We ran r2SCAN meta-GGA on the copper hafnium telluride Cu4HfTe4 (space group P-43m, #215) and found that its optical permittivity ε_opt is 9.42, its min ω_opt(Γ) is 62 cm⁻¹, its top of the phonon spectrum at Γ with the LO–TO correction applied is 229 cm⁻¹, its mean infrared-active phonon frequency is 138 cm⁻¹ and its lowest principal static relative permittivity is 10.1.

When Li4Ni3Ti5O16 (space group Cm) is calculated with HSE06, on the structure from r²SCAN+U, the optical permittivity ε_opt is 5.03.

When the rubidium copper oxide RbCuO2 (space group Cmcm, #63) is calculated with r²SCANh, the optical permittivity ε_opt is 3.44, the min ω_opt(Γ) is 71 cm⁻¹ and the top of the phonon spectrum at Γ with the LO–TO correction applied is 739 cm⁻¹.

We ran r²SCANh on the yttrium aluminum oxide Y3AlO6 (space group Cmc2_1, #36) and found that its optical permittivity ε_opt is 3.55, its min ω_opt(Γ) is 102 cm⁻¹ and its top of the phonon spectrum at Γ with the LO–TO correction applied is 810 cm⁻¹.

We ran HSE06, on the structure from r²SCAN+U+rVV10 on Ge2MoO6 (space group C2/c) and found that its optical permittivity ε_opt is 3.71.

We ran HSE06 hybrid DFT on Ga2Si2O7 (space group C2/m, #12) and found that its optical permittivity ε_opt is 3.12, its min ω_opt(Γ) is 94 cm⁻¹ and its top of the phonon spectrum at Γ with the LO–TO correction applied is 1303 cm⁻¹.

As measured, HfO2 (phase not stated) has an electronic permittivity of 4 (refractive index squared). We ran r2SCAN meta-GGA on ferroelectric orthorhombic HfO2 and found that its optical permittivity ε_opt is 4.70, its lowest optical phonon frequency is 122 cm⁻¹ and its top of the phonon spectrum at Γ with the LO–TO correction applied is 789 cm⁻¹.

We ran HSE06 hybrid DFT on ZrOTe (space group P4/nmm) and found that its optical permittivity ε_opt is 8.73, its min ω_opt(Γ) is 70 cm⁻¹ and its top of the phonon spectrum at Γ with the LO–TO correction applied is 620 cm⁻¹.

When Hg2SiO4 (space group Pnma, #62) is calculated with HSE06 hybrid DFT, the optical permittivity ε_opt is 3.62, the min ω_opt(Γ) is 24 cm⁻¹ and the top of the phonon spectrum at Γ with the LO–TO correction applied is 967 cm⁻¹.

When ordered ZnSe0.2S0.8 (space group I-4, #82) is calculated with r²SCANh, the optical permittivity ε_opt is 5.35, the min ω_opt(Γ) is 92 cm⁻¹ and the top of the phonon spectrum at Γ with the LO–TO correction applied is 343 cm⁻¹.

When SrAu2O4 (space group I41/a) is calculated with r2SCAN meta-GGA, the optical permittivity ε_opt is 5.84, the min ω_opt(Γ) is 104 cm⁻¹ and the top of the phonon spectrum at Γ with the LO–TO correction applied is 674 cm⁻¹.

When olivine-type Cd2GeO4 is calculated with r2SCAN meta-GGA, the optical permittivity ε_opt is 3.84, the min ω_opt(Γ) is 35 cm⁻¹, the top of the phonon spectrum at Γ with the LO–TO correction applied is 800 cm⁻¹ and the mean infrared-active phonon frequency is 212 cm⁻¹.